Within HSE06, Os on Zr's site in monoclinic ZrO2 (P21/c) (net spin 3 μB at charge +1 and 2 μB at charge 0) (remark: the host also self-traps holes; such energies were too low in their lab check) is found to have a vertical photoluminescence energy for hole capture at charge 0 of 1.92 eV and a vertical hole photoionization energy of the defect in charge state +1 of 3.61 eV.
Within HISS, tantalum replacing silicon (TaSi) in zinc-blende SiGe (F-43m, no. 216) (chemically ordered alloy, total spin moment of 0 μ_B in the +1 charge state and 1 μ_B in the 0 charge state, with the +1 state in a metastable geometry) (remark: such values missed their lab check) is found to have a classical (Franck-Condon) emission energy for radiative electron capture at charge +1 of 1.13 eV, a vertical photoionisation energy for electron release from charge state 0 of 1.20 eV, a vertical photoluminescence energy for hole capture at charge 0 of 0.15 eV and a vertical hole photoionization energy of the defect in charge state +1 of 0.22 eV.
The vacancy-boron pair (VGa–BGa) in wurtzite gallium mononitride (μ_tot(q = -1) = 2 μB, μ_tot(q = -2) = 1 μB) was studied in r2SCAN (remark: such energies were too low in their lab check), where its classical (Franck-Condon) emission energy for radiative electron capture at charge -1 equals 0.61 eV, its vertical photoionisation energy for electron release from charge state -2 equals 1.34 eV, its vertical photoluminescence energy for hole capture at charge -2 equals 1.02 eV and its vertical hole photoionization energy of the defect in charge state -1 equals 1.76 eV.
Within HISS, the tin-magnesium pair (SnSi–MgSi) in low quartz (silicon(IV) oxide) (μ_tot(q = +1) = 1 μB, μ_tot(q = 0) = 0 μB) (remark: it has rearranged away from the named sites; the same atoms are lower as another defect; such values missed their lab check) is found to have a classical (Franck-Condon) emission energy for radiative electron capture at charge +1 of 4.75 eV, a vertical photoionisation energy for electron release from charge state 0 of 8.77 eV, a vertical photoluminescence energy for hole capture at charge 0 of 0.20 eV and a vertical hole photoionization energy of the defect in charge state +1 of 4.22 eV.
Within HSE06, phosphorus replacing oxygen (PO) in alpha-aluminum(III) oxide (R-3c, no. 167) (μ_tot(q = +1) = 0 μB, μ_tot(q = 0) = 1 μB) (remark: a lower electronic state was found; such energies were too low in their lab check) is found to have a classical (Franck-Condon) emission energy for radiative electron capture at charge +1 of 1.27 eV, a vertical photoionisation energy for electron release from charge state 0 of 6.37 eV, a vertical photoluminescence energy for hole capture at charge 0 of 1.75 eV and a vertical hole photoionization energy of the defect in charge state +1 of 6.85 eV.
S on N's site in beta-Si3N4 (P63/m) (on the N site with 3 Si neighbours at a mean 1.74 Å, net spin 1 μB at charge -2 and 0 μB at charge -3, in a metastable form at charge -3) was studied in HSE06 (remark: it has rearranged away from the named sites; one charge is never the lowest (negative U); such energies were too low in their lab check), where its classical (Franck-Condon) emission energy for radiative electron capture at charge -2 equals 0.23 eV, its vertical photoionisation energy for electron release from charge state -3 equals 2.31 eV, its vertical photoluminescence energy for hole capture at charge -3 equals 3.46 eV and its vertical hole photoionization energy of the defect in charge state -2 equals 5.54 eV.
A missing hafnium atom (VHf) in monoclinic hafnium(IV) oxide (P21/c, no. 14) (μ_tot(q = -3) = 1 μB, μ_tot(q = -4) = 0 μB) was studied in HSE06 (remark: one charge is never the lowest (negative U); the host also self-traps holes; such energies were too low in their lab check), where its vertical photoluminescence energy for hole capture at charge -4 equals 0.65 eV and its vertical hole photoionization energy of the defect in charge state -3 equals 3.57 eV.
Within r2SCAN, C on O's site in β-Ga2O3 (C2/m) (on the O site with 3 Ga neighbours at a mean 1.87 Å, net spin 1 μB at charge +1 and 0 μB at charge 0) (remark: one charge is never the lowest (negative U); such energies were too low in their lab check) is found to have a classical (Franck-Condon) emission energy for radiative electron capture at charge +1 of 0.55 eV and a vertical photoionisation energy for electron release from charge state 0 of 2.99 eV.
Within DD-r2SCAN, manganese replacing lanthanum (MnLa) in A-lanthanum sesquioxide (μ_tot(q = +4) = 2 μB, μ_tot(q = +3) = 1 μB) (remark: the spin is unsure; may be a broken-symmetry spin state; such values missed their lab check) is found to have a classical (Franck-Condon) emission energy for radiative electron capture at charge +4 of 3.89 eV.
Within r2SCAN, a vacancy of Zn in wurtzite ZnO (P63mc) (net spin 3 μB at charge +1 and 2 μB at charge 0) (remark: one charge would lose its carrier to a band; depends on the cell's size; such energies were too low in their lab check) is found to have a classical (Franck-Condon) emission energy for radiative electron capture at charge +1 of 1.21 eV.
Chromium replacing gallium (CrGa) in ZB gallium monoarsenide (μ_tot(q = +1) = 2 μB, μ_tot(q = 0) = 3 μB) was studied in HSE06 (remark: may be a broken-symmetry spin state; such energies were too low in their lab check), where its classical (Franck-Condon) emission energy for radiative electron capture at charge +1 equals 1.14 eV and its vertical hole photoionization energy of the defect in charge state +1 equals 0.21 eV.
An interstitial iridium atom (Ir_i) in 4H-carborundum (μ_tot(q = +1) = 0 μB, μ_tot(q = 0) = 1 μB) was studied in DD-r2SCAN (remark: such values missed their lab check), where its classical (Franck-Condon) emission energy for radiative electron capture at charge +1 equals 1.08 eV, its vertical photoionisation energy for electron release from charge state 0 equals 2.40 eV, its vertical photoluminescence energy for hole capture at charge 0 equals 1.10 eV and its vertical hole photoionization energy of the defect in charge state +1 equals 2.42 eV.
An interstitial yttrium atom (Y_i) in diamond cubic elemental silicon (Fd-3m, no. 227) (μ_tot(q = +1) = 2 μB, μ_tot(q = 0) = 3 μB) was studied in HISS (remark: the spin is unsure; such values missed their lab check), where its classical (Franck-Condon) emission energy for radiative electron capture at charge +1 equals 0.17 eV, its vertical photoionisation energy for electron release from charge state 0 equals 0.29 eV, its vertical photoluminescence energy for hole capture at charge 0 equals 1.13 eV and its vertical hole photoionization energy of the defect in charge state +1 equals 1.25 eV.
Within DD-r2SCAN, the hydrogen-carbon pair (H_i–C_Ge) in alpha-germanium (overall spin moment 1 μB when the defect charge is 0, 0 μB when it is -1, metastable arrangement when it is 0) (remark: it has rearranged away from the named sites; such values missed their lab check) is found to have a classical (Franck-Condon) emission energy for radiative electron capture at charge 0 of 0.29 eV and a vertical hole photoionization energy of the defect in charge state 0 of 0.41 eV.
Tungsten replacing indium (WIn) in monoclinic indium gallium zinc oxide (P2/m, no. 10) (ordered cation arrangement, at the In site with 6 O nearest neighbours, mean distance 2.19 Å, net magnetization 0 μB in charge state +3 and 1 μB in charge state +2) was studied in DD-r2SCAN (remark: such values missed their lab check), where its classical (Franck-Condon) emission energy for radiative electron capture at charge +3 equals 0.34 eV, its vertical photoionisation energy for electron release from charge state +2 equals 2.77 eV, its vertical photoluminescence energy for hole capture at charge +2 equals 1.32 eV and its vertical hole photoionization energy of the defect in charge state +3 equals 3.75 eV.
Within r2SCAN, nickel on a lattice site (NiC) in diamond (carbon) (μ_tot(q = 0) = 2 μB, μ_tot(q = -1) = 3 μB) (remark: the spin is unsure; such energies were too low in their lab check) is found to have a classical (Franck-Condon) emission energy for radiative electron capture at charge 0 of 1.93 eV, a vertical photoionisation energy for electron release from charge state -1 of 2.27 eV, a vertical photoluminescence energy for hole capture at charge -1 of 2.09 eV and a vertical hole photoionization energy of the defect in charge state 0 of 2.43 eV.